| compound | system | theory | remark | result |
|---|---|---|---|---|
| bare Mo(110) | one impact of a neutral 5 eV H atom, incident along the normal, on a line that passes 0.87 Å from Mo at the top and 0.84 Å from Mo 2.1 Å below the top, slab at 0 K, at the moment of the greatest force on the projectile | r²SCAN+rVV10 on r²SCAN geometries | not checked against measurements; one trajectory, not a mean; leaves out the loss to the electrons, which may be larger | potential energy (relative to the slab at rest and the projectile far away) 1.10 eV |
| N_O defect in amorphous InGaZnO₄ | - | HSE06 | a learned potential made the glass; not checked against measurements, and a related check on crystals missed; a single hole may be bound too weakly | standard deviation over sites of the effective correlation energy U 0.52 eV |
| clean (0001) surface of ruthenium | surface Ru atom (bonded to 9 Ru, and to N of the adsorbate; level with the adsorbate-free surface's top heavy atom; one of 2 alike) beside the adsorbed product of the step Ta(NMe2)5 → Ta(NMe2)4* + NMe2*, coverage 0.99 per nm² | PBEsol ΔSCF on r²SCAN+rVV10 geometries | its lab check passed, but had no case like this; the product may have lower forms | core-level Ru 3d5/2 binding energy (from the Fermi level, calibrated to one measured line) 279.84 eV; core-level Ru 3d5/2 binding-energy shift (relative to the substrate's own line) -0.15 eV |
| gaseous Ir(EtCp)(cod) | name: (1,5-cyclooctadiene)(ethylcyclopentadienyl)iridium | ωB97M-V//ωB97X-D3(BJ) | - | change in the cation's energy on relaxing from the neutral's geometry -0.54 eV |
| Hf(OiPr)4 adsorbed on amorphous SiO2 with 4.1 OH per nm² | coverage 0.34 per nm², intact | ωB97M-V//r²SCAN+rVV10 | the same calculation in r2SCAN+rVV10 missed its lab check; one small patch, and a learned potential made the glass; counts from the monomer, though the vapour can be largely dimers; the surface is metastable, as it has a lower form; at best metastable, as a reacted form is lower in r2SCAN+rVV10 | adsorption energy (negative if bound) -1.59 eV |
| W(110) with 0.9 F per nm² on its terrace | etch step *WF2 + *F → WF3(g) (the W is an adatom, and takes F from the terrace), 1.13 nm² cell | transition-state theory on RPBE//r²SCAN+rVV10 | not checked against measurements; a higher saddle may lie on the way; the products lie above the transition state | log10 of the rate constant of crossing the barrier in s⁻¹ (25 °C) 5.2; log10 of the rate constant of crossing the barrier in s⁻¹ (250 °C) 8.6; log10 of the rate constant of crossing the barrier in s⁻¹ (600 °C) 10.4 |
| H-terminated Si(100)-(2×1), one H per dimer atom | etch step (*Si)2SiCl2 + Cl(g) → (*Si)SiCl3 + *Si• (Cl• breaking the Si-Si back bond; once the site has reacted with 1 HCl), 1.18 nm² cell | rev-vdW-DF2//r²SCAN+rVV10 | not checked against measurements; the radical is already chemically bound; without the halogen atom's spin-orbit coupling | adsorption energy before reaction (negative if bound) -1.57 eV |
| the reaction cyclo[CH(SiI2)CHCHCHCH]* → cyclo[CH(SiI)CHCHCHCH]* + I* on Si-terminated C54-TiSi2(111) | - | harmonic transition-state theory on RPBE//rev-vdW-DF2 | - | log10 of the forward rate constant in s⁻¹ (200 °C) 12.2; log10 of the forward rate constant in s⁻¹ (300 °C) 12.2; log10 of the forward rate constant in s⁻¹ (400 °C) 12.2; log10 of the backward rate constant in s⁻¹ (300 °C, per site at unit coverages) 9.3 |